| crystal | case | theory | remark | V_8 − V_7 (mean electrostatic potential at each layer's atoms, layers numbered from the bottom) [mV] |
|---|---|---|---|---|
| 8-layer MoSe2 nanosheet with atomic planes ordered AbA BcB CaC AbA BcB CaC AbA BcB from bottom to top | sites lettered from the bottom, anions in capitals | rev-vdW-DF2 with spin-orbit coupling | not checked against measurements | -63.7 |
| 8-layer stack of BN in Ab Bc Ca Ab Bc Ca Ab Bc stacking | sites lettered from the bottom, anions in capitals | rev-vdW-DF2 with spin-orbit coupling | not checked against measurements | 108.0 |